Calculated properties

compound	symmetry	method	remark	net magnetic moment [μB/atom]
hafnium boride Hf<sub>3</sub>B<sub>2</sub>	P4/mbm	DFT (r2SCAN)	-	0.09
calcium rhodium silicide Ca<sub>2</sub>Rh<sub>3</sub>Si<sub>5</sub>	Ibam	DFT (r2SCAN)	-	0.00
strontium copper palladium oxide Sr<sub>7</sub>Cu<sub>8</sub>PdO<sub>16</sub>	C2/m	hybrid DFT (HSE06)	the magnetic order is undecided	0.06
GeTe<sub>3</sub>Tl<sub>3</sub>	P-1	DFT (r2SCAN)	-	0.00
α-dysprosium(III) sulfide	-	r²SCAN+rVV10	4f moments left out	0.00
SSb<sub>4</sub>Sc<sub>5</sub>	R-3m	r²SCAN+rVV10	-	0.00
AsGeTe<sub>3</sub>	P2<sub>1</sub>/m	r²SCAN+rVV10	-	0.00
RaSr3Ti4O12	Im-3m	r²SCAN+rVV10	-	0.00
Dy-Co-Bi compound Dy<sub>5</sub>CoBi<sub>2</sub>	Pnma	r²SCAN+rVV10	4f moments left out; the magnetic order is undecided	0.02
lanthanum indium telluride La<sub>4</sub>InTe<sub>3</sub>	I4/mmm	r²SCAN+rVV10	-	0.00
CoSbSe	P213	r²SCAN+rVV10	-	0.00
hafnium oxysulfide (HfOS)	P2<sub>1</sub>3	hybrid DFT (HSE06)	-	0.00
strontium calcium tin oxide SrCa<sub>3</sub>Sn<sub>4</sub>O<sub>12</sub>	Pm	r²SCAN+rVV10	-	0.00
NZP-type CsHf<sub>2</sub>O<sub>12</sub>P<sub>3</sub>	-	DFT (r2SCAN)	-	0.00
Ag26CuF27	Fm-3m	DFT (r2SCAN)	the magnetic order is undecided	0.02
NbGa15Bi8P8	C2	r²SCAN+rVV10	-	0.00
erbium nickel gallium sulfide Er<sub>3</sub>NiGaS<sub>7</sub>	P6<sub>3</sub>	r²SCAN+rVV10	4f moments left out	0.00
Ba<sub>8</sub>CdO<sub>48</sub>Sr<sub>7</sub>Ti<sub>16</sub>	I4mm	r²SCANh	-	0.00
iron iridium oxide FeIrO<sub>4</sub>	I4<sub>1</sub>md	r²SCAN+rVV10	-	0.00
ZrGe4O10	P-1	hybrid DFT (HSE06)	-	0.00
Hf-Ti-Re compound HfTiRe	P4/nmm	DFT (r2SCAN)	the magnetic order is undecided	0.39
Zr-Ir-Zn compound Zr<sub>2</sub>IrZn	P2<sub>1</sub>/m	DFT (r2SCAN)	-	0.00
rock-salt titanium(II) sulfide	-	DFT (r2SCAN)	-	0.00
FeW7(P2O7)8	P-1	r²SCAN+U	-	0.10
Hf-V-Ga compound HfVGa	I4/mmm	r²SCAN+rVV10	-	0.00
C40 vanadium disilicide	-	DFT (PBEsol)	-	0.00
Fe-Co-Ni compound FeCo<sub>3</sub>Ni<sub>3</sub>	P6<sub>3</sub>/m	DFT (r2SCAN)	-	1.45
scandium selenide Sc<sub>3</sub>Se	P-6m2	DFT (r2SCAN)	-	0.44
strontium copper zinc oxide Sr<sub>7</sub>Cu<sub>8</sub>ZnO<sub>16</sub>	Cm	hybrid DFT (HSE06)	-	0.00
Al<sub>2</sub>Ge<sub>2</sub>O<sub>7</sub>	C2/c	r²SCAN+rVV10	-	0.00
BaPd3Sb	Imma	r²SCAN+rVV10	-	0.00
thallium copper selenide TlCuSe<sub>2</sub>	I-42d	r²SCAN+rVV10	-	0.00